Computed values

| Formula | Symmetry | System | Functional | Result |
|---|---|---|---|---|
| Al<sub>4</sub>MnCu | P4/mmm | at the lattice parameters of Ti<sub>4</sub>MnCu | PBEsol | DOS near E<sub>F</sub> (about ±0.2 eV) 0.628 states/eV per atom; near-E<sub>F</sub> spin polarization -31.15 %; largest atomic spin magnetic moment 1.616 Bohr magnetons |
| HfZr<sub>3</sub>STe<sub>7</sub> | P3m1 | - | r2SCAN+D3(BJ) | DOS near E<sub>F</sub> (about ±0.4 eV) 0.252 states/eV per atom |